Simulation summary

Compound & Symmetry & Theory & Result \\
\hline
Mn2RuSn & I-4m2 & r2SCAN & worst-axis ρ0λ 23.2 ×10⁻¹⁶ Ω m²; degree of transport spin polarisation 82 % \\
LaCu10In & Pmmm & r2SCAN & worst-axis ρ0λ 15.9 ×10⁻¹⁶ Ω m² \\
La2Au7Al12 & P-3 & r2SCAN & worst-axis ρ0λ 24.2 ×10⁻¹⁶ Ω m² \\
BaMo2(PO4)3 & R-3c & r2SCAN+U & worst-axis ρ0λ 325 ×10⁻¹⁶ Ω m²; degree of transport spin polarisation 100 % \\